Calculations on Ca₃CePd₄ (P4/mmm) with DFT-PBEsol yield a volume of 21.3 Å³ per atom.

With DFT-r2SCAN, we obtain for the (001) surface of HfS2 (Fd-3m) (5.1 Å film) an electron affinity of 4.36 eV.